Simulation summary

1. Ba8 Pd2 Pt1 (space group C2/m): DFT-r2SCAN mean atoms-in-molecules (AIM) basin volume for Ba 46.6 Å^3, mean atoms-in-molecules (AIM) basin volume for Pd 48.6 Å^3, mean atoms-in-molecules (AIM) basin volume for Pt 48.0 Å^3
2. Al1 Ir2 O12 Sr6 (space group C2/m): DFT-r2SCAN mean atoms-in-molecules (AIM) basin volume for Sr 16.2 Å^3, mean atoms-in-molecules (AIM) basin volume for Al 3.2 Å^3, mean atoms-in-molecules (AIM) basin volume for Ir 11.1 Å^3, mean atoms-in-molecules (AIM) basin volume for O 13.3 Å^3
3. Ni1 Sn1 Y1 (space group Pnma): DFT-r2SCAN mean atoms-in-molecules (AIM) basin volume for Y 15.9 Å^3, mean atoms-in-molecules (AIM) basin volume for Ni 18.8 Å^3, mean atoms-in-molecules (AIM) basin volume for Sn 26.0 Å^3
4. Au3 In1 Sn1 (space group P21/m): DFT-r2SCAN mean atoms-in-molecules (AIM) basin volume for Au 22.6 Å^3, mean atoms-in-molecules (AIM) basin volume for In 18.7 Å^3, mean atoms-in-molecules (AIM) basin volume for Sn 20.3 Å^3
5. Cl6 Li1 Na2 Sb1 (space group R3): r2SCAN+rVV10 mean atoms-in-molecules (AIM) basin volume for Na 9.2 Å^3, mean atoms-in-molecules (AIM) basin volume for Li 3.9 Å^3, mean atoms-in-molecules (AIM) basin volume for Sb 18.5 Å^3, mean atoms-in-molecules (AIM) basin volume for Cl 33.0 Å^3
6. Ba2 In4 Ir1 Pd1 (space group Amm2): DFT-r2SCAN mean atoms-in-molecules (AIM) basin volume for Ba 27.8 Å^3, mean atoms-in-molecules (AIM) basin volume for Ir 27.5 Å^3, mean atoms-in-molecules (AIM) basin volume for Pd 24.5 Å^3, mean atoms-in-molecules (AIM) basin volume for In 26.5 Å^3
7. ZrSiTe (space group P4/nmm): r2SCAN+rVV10 mean atoms-in-molecules (AIM) basin volume for Zr 14.5 Å^3, mean atoms-in-molecules (AIM) basin volume for Si 19.1 Å^3, mean atoms-in-molecules (AIM) basin volume for Te 33.4 Å^3
8. LiC3O3N3H3Cl (space group R3m): r2SCAN+rVV10 mean atoms-in-molecules (AIM) basin volume for Li 3.2 Å^3, mean atoms-in-molecules (AIM) basin volume for C 4.0 Å^3, mean atoms-in-molecules (AIM) basin volume for O 19.7 Å^3, mean atoms-in-molecules (AIM) basin volume for N 13.8 Å^3, mean atoms-in-molecules (AIM) basin volume for H 2.5 Å^3, mean atoms-in-molecules (AIM) basin volume for Cl 34.3 Å^3